First-principles data

Q: What does PET-MAD-S 1.6+D3(BJ) (machine-learned potential) give for InGa3O6 (R3)?
A: The energy of mixing from Ga2O3 and In2O3 in the R-3c structure is 20.32 meV/atom.